formula, space group, system, functional, remark, result, observed
TlHBr₂, "I4/mcm, No. 140", applied [110]–[001] shear of +3%, r2SCAN, -, mean electron effective mass 0.32 electron masses, -
face-centered cubic iridium, -, (110) in-plane biaxial strain of +3%, HSE06, -, theoretical band gap 0.0 eV, "unstrained Ir (fcc, Fm-3m): band gap = 0 eV (a metal, no gap)"
Mn₆S₄SeTe, "Cm, No. 8", using the Cd₆S₄SeTe cell parameters, LDA, -, net magnetic moment 2.5 μB per atom, -
silica (SiO₂), "P2₁, No. 4", applied [100]–[010] shear of +1.5%, r2SCAN, -, mean electron effective mass 0.55 electron masses, "SiO2 (amorphous): electron mass = 0.5 m_e (film, tunnelling effective mass, thermally grown thin oxide, Fowler-Nordheim tunnelling)"
α-carbon tetrafluoride, "C2/c, No. 15", P = 1 GPa, r2SCAN+D4, -, theoretical band gap 10.7 eV, -
lead sesquioxide (Pb₂O₃), "R3̄, No. 148", -, HSE06, -, theoretical smallest direct gap 2.511 eV, -
36H-silicon carbide, -, (0001) in-plane biaxial strain of -1.5%, MEAM (force field), -, "energy relative to the unstrained cell 8.406 meV/atom; mean in-plane stress, positive in tension -8.741 GPa", -
W2Ta2C3, C2/m, -, MACE-MPA-0 (machine-learned potential), without LO-TO splitting, highest zone-center phonon frequency 627 cm⁻¹, -